Simulation summary

With PBEsol on HSE06 geometries, we obtain for interstitial Mo in 4H-SiC in P63mc (4H polytype, charge +2, spin 1, about Cs symmetry, nucleus: Si with 4 C at 1.88 to 1.89 Å, 3.66 Å from the atom with the most spin, mean of 2 alike) (remark: the ground state is unsure; the isotropic part lacks core polarization) a Si-29 contact hyperfine constant of -5.54 MHz and a b(²⁹Si) (A∥ = a + 2b) of -0.73 MHz. Calculations on a substitutional tellurium dopant adjacent to a substitutional sulfur dopant in diamond cubic Si in #227 (charge +1, spin 1/2, about Cs symmetry, nucleus: Si with 1 S at 2.29 Å and 3 Si at 2.33 to 2.36 Å, 3.97 Å from the atom with the most spin) with PBEsol on HSE06 geometries (remark: probably depends on the cell's size; sensitive to the k-mesh; the isotropic part lacks core polarization) yield a Si-29 contact hyperfine constant of -12.1 MHz and a b(²⁹Si) (A∥ = a + 2b) of -6.00 MHz. With HSE, we obtain for magnesium substituting for silicon adjacent to boron substituting for silicon in beta-Si3N4 in #176 (charge 0, spin 1/2, about C1 symmetry, nucleus: Si with 4 N at 1.70 to 1.85 Å, 1.85 Å from the atom with the most spin) (remark: the isotropic part lacks core polarization) a Si-29 contact hyperfine constant of 22.7 MHz and a b(²⁹Si) (A∥ = a + 2b) of 0.70 MHz. Calculations on magnesium substituting for silicon adjacent to gallium substituting for silicon in α-quartz SiO2 (charge 0, spin 1/2, about C1 symmetry, nucleus: Si with 4 O at 1.56 to 1.66 Å, 4.26 Å from the atom with the most spin) with DD-PBE0 on HSE06 geometries (remark: the isotropic part lacks core polarization) yield a Si-29 contact hyperfine constant of -0.48 MHz and a b(²⁹Si) (A∥ = a + 2b) of -0.25 MHz. Calculations on technetium substituting for silicon in zincblende SiGe (an ordered alloy, charge 0, spin 1/2, about D2d symmetry, nucleus: Si with 4 Ge at 2.40 Å, 7.84 Å from the atom with the most spin, mean of 4 alike) with DD-PBE0 on HSE06 geometries (remark: the isotropic part lacks core polarization) yield a Si-29 contact hyperfine constant of -1.36 MHz and a b(²⁹Si) (A∥ = a + 2b) of -0.25 MHz.